Calculations on SnGeO4 (#65) with r²SCAN yield an incompressibility of 230 GPa.

Calculations on Ta2WO8 (tantalum tungsten oxide) (#35) with r²SCAN yield an incompressibility of 233 GPa.

Calculations on CdPdSn2O6 (cadmium palladium tin oxide) (#65) with r2SCAN+rVV10 yield an incompressibility of 187 GPa.

Calculations on Zr5Nb3N8 (zirconium niobium nitride) (#229) with r²SCAN yield an incompressibility of 284 GPa.